Simulation summary

4H-SiC, pair made of Al substituting for Si and a C interstitial, 4H polytype, charge 0, Cs symmetry, atom: the defect's C, with 1 C, 2 Si and 1 Al as neighbours; DFT (r2SCAN); on-site force constant (stiffest axis, with all other atoms held) 80.0 eV/Å²; on-site force constant (middle axis, with all other atoms held) 12.5 eV/Å²; on-site force constant (softest axis, with all other atoms held) 8.47 eV/Å²
bare (0001)-oriented ruthenium surface, ordered monolayer of the thiol C12H10S (R-SH → RS* + ½ H2, R = biphenyl-4-yl), 4.54 molecules/nm², 2 per cell; rev-vdW-DF2 (remark: not checked against measurements); reaction energy per molecule (from the uncoated surface and the gas, negative if favourable) -2.71 eV; reaction energy per area (from the uncoated surface and the gas, negative if favourable) -12.3 eV/nm²; work function of the uncoated surface 5.34 eV
H adatom on the Si-terminated (110) surface of Mo₃Si; RPBE//rev-vdW-DF2 (remark: the same calculation in rev-vdW-DF2 missed its lab check); formation energy (against H2(g)) 0.07 eV
the gas-phase dissociation ReO3(NH2) → ReO3 + NH2; B2GP-PLYP-D3(BJ)//ωB97X-D3(BJ) (remark: not checked against measurements); bond dissociation energy at 0 K 4.11 eV
Nb₇B₆C₃ in No. 65, geometry optimized at the r²SCAN level, axis convention a < c < b; r2SCAN + SOC + Boltzmann transport with a constant relaxation time (remark: the same calculation in r2SCAN missed its lab check on Hall coefficients for a constant mean free path; so anisotropic that a polycrystal's value can lie far from the mean); ordinary weak-field Hall coefficient at 295 K (negative if electron-like) (field along a) -9.78 ×10⁻¹⁰ m³/C; ordinary weak-field Hall coefficient at 295 K (negative if electron-like) (field along b) -9.39 ×10⁻¹⁰ m³/C; ordinary weak-field Hall coefficient at 295 K (negative if electron-like) (field along c) -5.30 ×10⁻¹⁰ m³/C; ordinary weak-field Hall coefficient at 295 K (negative if electron-like) (averaged over directions) -8.16 ×10⁻¹⁰ m³/C
In-Ga-Zn oxide (amorphous, 2:1:1 metal atomic ratio), Ga atom (bonded to 4 O; 2.61 Å from the defect) at an O vacancy holding one H (charge -1; as H on metal; the missing O was bonded to 2 Ga and 1 Zn; nearest metals Ga at 1.7 Å, Ga at 1.9 Å, Zn at 2.4 Å, Ga at 2.6 Å and Ga at 3.7 Å); DFT (r2SCAN) (remark: not checked against measurements; a learned potential made the glass; the structure isn't a minimum in HSE06; metals trap two of the electrons, and in HSE06 such forms are almost never as stable as charge +1; without the cell's charged background, about 0.2 eV higher per unit of positive charge; with the core hole its sign may differ); initial-state Ga 1s binding-energy shift (relative to its element's mean in the defect-free film) 0.17 eV; initial-state Ga 1s binding-energy shift (relative to the same atom without the defect) 0.14 eV
(2×2)-O_fcc/Ir(111) at θ_O = 0.25, F atom (bonded to Si; one of 2 alike) of intact adsorbed SiF2, at a coverage of 0.98/nm²; PBEsol ΔSCF on r2SCAN+rVV10 geometries (remark: its lab check passed, but had no case like this; a bond of the surface opens); core-level F 1s binding energy (from the Fermi level, calibrated to one measured line) 684.81 eV
post-reaction complex in the gas-phase reaction of SiCl₃(CH₂CH₂CH₃) with Si(CH₃)(OSiH₃)₃ to give SiCl₂(CH₃)(CH₂CH₂CH₃) and SiCl(OSiH₃)₃, singlet; second reactant: a molecular model of a methyl; surface modeled: a low-k organosilicate; PW6B95-D3(BJ)//ωB97X-D3(BJ) (remark: not checked against measurements); enthalpy at 298 K relative to the separated reactants -31.2 kJ/mol
Si–C bond cleavage in the SiC or SiCO cluster model Si(OH)₃-CH₂SiH₃ by HF₂⁻ in aqueous solution, 1 further explicit water, etchant at 1 mol/L, associative path; ωB97M-V/SMD//B3LYP-D4 (remark: this method missed its lab check; with so few waters the separated reactants lie too high, so the etchant seems too reactive); Gibbs energy of the reactant complex relative to the separated reactants (25 °C) 7.3 kJ/mol; Gibbs energy of the first transition state relative to the separated reactants (Si-F forms, 25 °C) 53.5 kJ/mol; Gibbs energy of the intermediate relative to the separated reactants (adduct, 25 °C) 43.4 kJ/mol; Gibbs energy of the second transition state relative to the separated reactants (Si-C breaks and H transfer, 25 °C) 135.0 kJ/mol; Gibbs energy of the product complex relative to the separated reactants (25 °C) -72.0 kJ/mol
gaseous SiF(OEt), name: ethoxofluorosilicon; CCSD(T)//ωB97X-D3(BJ) (remark: not checked against measurements; the ion is at best metastable); adiabatic electron affinity -0.05 eV; anion vertical detachment energy 0.33 eV
Ta-doped Σ9 (221)[11̄0] symmetric tilt grain boundary in bcc Mo, solute coverage of one atom per 0.89 nm²; DFT (PBEsol) (remark: only its sign in r2SCAN was checked against measurements); Rice-Wang change in the work of separation per solute atom (negative if embrittling) (solute left where the cleavage finds it) 0.34 eV
H-covered Si₀.₅Ge₀.₅(100) surface (2×1, 1 H on each dimer atom), etch step (*Ge)2Si(OH)2 + H2O(g) + H2O(g) → (*Ge)Si(OH)3 + *GeH + H2O(g) (H2O breaking the Si-Ge back bond, with a second H2O as the proton's relay; once the site has reacted with 1 H2O), cleavage of the 2.38 Å bond of the Si initially coordinated by O at 1.64 and 1.65 Å and Ge at 2.38 and 2.39 Å, cell area 1.22 nm²; r2SCAN+rVV10 (remark: one random arrangement of the alloy); length of the new Si-O bond in the product 1.64 Å; length of the new Ge-H bond in the product 1.54 Å
isolated system of one neutral vanadium atom and one neutral bromine atom, lowest-energy electronic state found; scalar-relativistic r2SCAN; energy of the next electron configuration found above the lowest (0.25 Å apart) 0.87 eV; energy of the next electron configuration found above the lowest (0.35 Å apart) 0.05 eV; energy of the next electron configuration found above the lowest (0.7 Å apart) 0.39 eV; energy of the next electron configuration found above the lowest (0.8 Å apart) 0.11 eV; energy of the next electron configuration found above the lowest (0.9 Å apart) 0.20 eV; energy of the next electron configuration found above the lowest (1 Å apart) 0.42 eV
hydroxylated monoclinic-phase ZrO₂ (1̄11), bridging OH site density 4.5 per nm², reaction OH* + CF3COOH → O2CCF3* + H2O (surface group's replacement), periodic surface cell, 1.33 nm²; RPBE//r2SCAN+rVV10 (remark: not checked against measurements; the product isn't quite the equation's); reaction energy (from the separated reactants to the separated products) -0.49 eV; reaction energy (from the separated reactants to the adsorbed products, before desorption) -0.87 eV; desorption energy of the gaseous product 0.38 eV
interstitial H at the metastable form of the coincidence interface of Al-terminated θ-CuAl2(001) with N-terminated WC-type TaN(0001), 1 solute per 1.08 nm², 3:15 surface unit cell match, twist angle 15°, TaN strain 0.1% and -3.7%; DFT (r2SCAN) (remark: not checked against measurements; an idealized interface, with no sites tried inside the TaN; the clean interface may be only metastable; a lower structure may exist; the fracture surfaces are metastable; the conductor would break within itself first); free-surface segregation energy from an interstitial site in bulk CuAl2 (negative if bound) (solute on the TaN fracture surface) -1.63 eV
free-standing (011) slab of polar orthorhombic (Pca21) Hf₀.₅Zr₀.₅O₂ with 4 cation layers, spontaneous polarization along c, Hf/Zr/Hf/Zr plane sequence, bare slab; HSE06 on r2SCAN+rVV10 geometries (remark: not checked against measurements; includes the effect of the field from its faces' net charge; it may have no barrier to the lower form; only metastable); excess energy per surface area (mean of both faces, relative to the crystal) 1.643 J/m²; energy relative to the bulk monoclinic (P21/c) phase 1027.4 meV per cation
gaseous AlCl2(OiPr)⁻, doublet, anion of: dichloro(isopropoxo)aluminium; ωB97X-D3(BJ); zero-point energy 2.752 eV
t-HfO₂ (space group P42/nmc) with uncompensated vacancies on 1.56% of the O sublattice, fully relaxed Hf₃₂O₆₃ supercell; r2SCAN+rVV10; mean Born effective charge of Hf 5.24 e; mean Born effective charge of O -2.66 e
monoclinic HfO₂ in No. 14, S substituting for O, O site, CN = 3 (Hf), d_avg = 2.08 Å, M = 0 μB (q = +8), 1 μB (q = +7); DFT (r2SCAN) (remark: it has rearranged away from the named sites; the same atoms are lower as another defect; one charge is never the lowest (negative U); an unsure charge correction; the host also self-traps holes; such energies were too low in their lab check); vertical photoionization energy (hole release from charge +8) 3.11 eV
C-type Sc₂O₃, Zn in an interstitial position; DD-RSH-CAM; distance from the Zn atom to its nearest neighbour, O (charge +2) 2.07 Å; distance from the Zn atom to its nearest neighbour, O (charge 0) 2.03 Å; distance from the Zn atom to its nearest neighbour, O (charge -1) 1.91 Å; distance from the Zn atom to its nearest neighbour, O (charge -2) 1.93 Å
borophosphosilicate glass (BPSG) with 3 B and 2 P atoms per 14 Si atoms (Si₂₈B₆P₄O₇₅ cell), reaction P=O + H2O → P(OH)-OH of one molecule with one P=O bond, at one 1.46 Å bond picked for a low product, with the attacked P bonded to 4 O, and the double bond's O to 1 P; r2SCAN on r2SCAN+rVV10 geometries (remark: the same calculation in r2SCAN+rVV10 missed its lab check on reaction energies; the glass is a bond-switching model; other bonds change too); reaction energy (from the free gas and the empty glass, negative if favourable) -0.64 eV
isolated system of one neutral gallium atom and one neutral ruthenium atom, lowest-energy state found, with respect to the isolated atoms; scalar-relativistic Hartree-Fock (remark: not checked against measurements); interaction energy (2.2 Å apart) 0.469 eV
gas-phase reaction Al(CH2CHCH2)(N(CH3)2)2 → Al(CH2CHCH)(N(CH3)2) + HN(CH3)2; transition-state theory on r2SCAN-D4//PBE0-D3(BJ) with Lindemann falloff (remark: the same calculation in ωB97M-V missed its lab check on main-group rates; the saddle lies below the separated products); log10 of the rate constant in s⁻¹ (300 °C, in 100 Pa of N2) -0.4
In-Ga-Zn oxide (amorphous, 1:3:2 metal atomic ratio), O atom (bonded to 3 Ga at 1.84 to 1.90 Å), undefected host, quenched structure no. 5; DFT (r2SCAN) (remark: such values missed their lab check; a learned potential made the glass); quadrupole coupling C_Q of ¹⁷O 5.54 MHz; field-gradient asymmetry η 0.30
MgF₂(110), reaction Mg(OCH3)* + F* → Mg vacancy + MgF(OCH3)(g) at a top Mg atom (originally bonded to 5 F), 1.58 nm^2 surface supercell; r2SCAN+rVV10 (remark: not checked against measurements); desorption energy of the etch product 6.22 eV
amorphous Ga-Zn oxide (Ga:Zn = 1:2), Zn atom (bonded to 4 O at 1.94 to 2.05 Å), defect-free, quenched sample 1; DFT (r2SCAN) (remark: such values missed their lab check; a learned potential made the glass); quadrupole coupling C_Q of ⁶⁷Zn -13.8 MHz; field-gradient asymmetry η 0.79
MgO, Cr substituting for Mg, dopant-favourable growth limit, (Δμ_Cr, Δμ_Mg) = (0, -1.74) eV with respect to the elements; r2SCAN with HSE06 band edges (remark: an unsure finite-size correction; not checked against measurements); formation energy with Fermi level at valence band top (charge +3) -4.58 eV
In-Ga-Zn oxide (amorphous, 1:1:2 metal atomic ratio), Zn atom (bonded to 5 O; 3.59 Å from the defect) at an O vacancy (charge +2; the missing O was bonded to 2 In and 2 Zn; nearest metals Zn at 2.0 Å, In at 2.4 Å, In at 2.4 Å, Zn at 3.0 Å and Ga at 3.4 Å); HSE06 on r2SCAN geometries (remark: such values missed their lab check; a learned potential made the glass; includes a lasting rearrangement of the glass); quadrupole coupling C_Q of ⁶⁷Zn 26.0 MHz
single-layer CuInP₂S₆ with the CuInP₂S₆ structure, +2% equibiaxial strain, geometry optimization from a polar initial guess, dipole moment upward; DFT (r2SCAN) (remark: not checked against measurements); valence band maximum relative to the vacuum above -6.098 eV; conduction band minimum relative to the vacuum above -4.258 eV
bare AlN(101̄0) surface, reaction Zn (adatom) + Al (top layer) → Zn (top layer) + Al (adatom) (an adatom's exchange into the top layer), periodic surface cell, 1.23 nm²; HSE06-D3(BJ)//r2SCAN+rVV10 (remark: not checked against measurements); reaction energy 1.58 eV
SiI⁺ formation from gas-phase SiI₂ (e⁻ + SiI₂ → SiI⁺ + I + 2e⁻); ωB97M-V//ωB97X-D3(BJ) (remark: not checked against measurements); thermochemical threshold energy at 0 K 9.90 eV
the reaction CuCl* + B* → Cu* + BCl* on Cu(111); optB88-vdW//rev-vdW-DF2 (remark: this method puts whole depositions too far uphill); reaction energy (each species adsorbed separately) -1.01 eV